compound  case  theory  remark  O 1s BE shift vs. the same atom without the defect [eV]  initial-state contribution to the O 1s core-level shift relative to the same atom without the defect [eV]  final-state term of ΔEB(O 1s) relative to the same atom in the defect-free model [eV]
amorphous HfO2 on amorphous Al2O3  O atom (bonded to 3 Al at 1.76 to 1.83 Å; 2.5 Å from the defect's centre; 3.8 Å into the amorphous Al2O3 from the other interface) at an O vacancy (charge +2; 5.1 Å into the amorphous Al2O3 from the interface) in a stack  PBEsol ΔSCF on HSE06 geometries  atoms' shifts narrowly missed their lab check; one small model of the interface; includes a wider rearrangement of the stack  0.56  0.56  0.00